{"compound": "Mg1 Se1 Te3 Zn3", "space_group": "Pmm2", "system": "neutral V(Te) center (next to 4 Zn), 32-atom supercell, referenced to the pure elements", "method": "r²SCAN", "formation enthalpy [eV]": 3.4}
{"compound": "BeAg2SnSe4 (beryllium silver tin selenide)", "space_group": "I-4", "method": "r2SCAN+rVV10", "CBM effective mass [m₀]": 0.12}
{"compound": "Fe6Co5Pd intermetallic", "space_group": "P-3m1", "method": "r²SCAN", "density of states within about 0.4 eV of the Fermi energy [states/eV per atom]": 0.583, "spin polarization near the Fermi level [%]": -53.56, "max. atomic spin moment ms [μB]": 3.162}
{"compound": "Sr2RhAuN (strontium rhodium gold nitride)", "space_group": "P4/mmm", "method": "PET-OMat-S (machine-learned potential)", "cell volume per atom [Å³/atom]": 22}
{"compound": "AgZn2InS4 (silver zinc indium sulfide)", "space_group": "I-42m", "method": "CAM-B3LYP+SOC", "computed largest spacing between adjacent energy levels near the Fermi level [eV]": 4.844, "computed E_gap (HOMO-LUMO) [eV]": 4.844, "experimental value": "Ag0.5In0.5ZnS2 (alloy): optical gap 1.95 eV (solid solution of ZnS and AgInS2)"}
{"compound": "orpiment (As2S3)", "space_group": "P21/c", "system": "Sb substituting for S (site 1 of 3), 1 in 24", "method": "optB86b-vdW", "remark": "doubtful: it includes the strain energy of another functional's geometry", "energy of substitution [eV]": 1.4}
{"compound": "YScIn4N6 (yttrium scandium indium nitride)", "space_group": "C2/m", "method": "PBEsol", "remark": "doubtful", "εs": 44}
{"compound": "KNaC2 (potassium sodium carbide)", "space_group": "Pnma", "method": "LDA", "remark": "doubtful", "CBM effective mass [m₀]": 1.31}
{"compound": "Nb2MoReS8 (niobium molybdenum rhenium sulfide)", "space_group": "Imm2", "system": "Bi(S) center (site 3 of 4), substituted fraction x = 1/16", "method": "optB88-vdW", "remark": "doubtful: the average over energy may be far from the value at the Fermi level itself, and can even change the other way", "density of states within about 0.4 eV of the Fermi energy [states/eV per atom]": 0.545}
{"compound": "Ge1 S3 Sc6 Se2(0 1 0)", "space_group": "C2/m", "system": "11.2 Å thick", "method": "HSEsol", "remark": "doubtful: it includes the strain energy of another functional's geometry", "surface formation energy [J/m²]": 1.0}
{"compound": "Ge3 Si2(0 0 1)", "space_group": "I4_1/amd", "system": "film thickness: 20.9 Å, termination: H", "method": "optPBE-vdW", "EA [eV]": 3.9}
{"compound": "C1 Ge1 Si2", "space_group": "Pmm2", "method": "LDA", "density of states within about 0.4 eV of the Fermi energy [states/eV per atom]": 0.118}
{"compound": "MnP-type vanadium monosulfide(0 1 0)", "system": "7.9 Å thick", "method": "HSE06", "remark": "doubtful: it includes the strain energy of another functional's geometry", "surface formation energy [J/m²]": 1.3}
{"compound": "IrCo2Ni intermetallic", "system": "(11-20)-oriented slab, thickness ~8 Å, Ru replacing the outermost Co atoms", "method": "HSE06", "remark": "doubtful", "work function Φ [eV]": 4.4}
{"compound": "NbCoGe (niobium cobalt germanide)", "space_group": "P6_3mc", "method": "LDA", "remark": "doubtful: it includes the strain energy of another functional's geometry", "enthalpy of formation [eV per atom]": -0.5}
{"compound": "Ti2CSb", "space_group": "R-3m", "method": "r²SCAN", "density of states within about 0.2 eV of the Fermi energy [states/eV per atom]": 0.817, "mean Fermi speed [10⁵ m/s]": 3.930}